DFT results

Formula  Space group  Method  Bulk modulus [GPa]
AlNb4Te8  R3m, No. 160  r2SCAN+rVV10  62
ZrTi2N  Cmmm, No. 65  r2SCAN  148
Li6Ho(BO3)3  P2_1/c, No. 14  r2SCAN  86
Cu2NiGeO4  P2/m, No. 10  r2SCAN+U  170